At the r²SCAN level, Ag3RhMg6 [P21/m] shows a NN Mg–Rh separation of 2.66 angstrom, a NN Mg–Ag separation of 2.74 angstrom and a shortest Mg–Mg bond length of 2.88 angstrom.
At the r2SCAN+rVV10 level, In2CuSe4 [I-4] shows a NN Cu–Se separation of 2.39 angstrom and a NN In–Se separation of 2.60 angstrom.